compound; case; method; Ir 4f7/2 core-electron binding energy (CEBE) from EF on a scale anchored to one measured line [eV]; Ir 4f7/2 binding energy shift relative to the substrate peak [eV]
uncovered (111) face of iridium; "surface Ir atom (bonded to 9 Ir, and to N of the adsorbate; 0.1 Å above the adsorbate-free surface's top heavy atom; one of 2 alike) beside intact adsorbed N2H4, surface coverage 0.98 nm⁻²"; PBEsol ΔSCF on r2SCAN+rVV10 geometries; 60.72; -0.09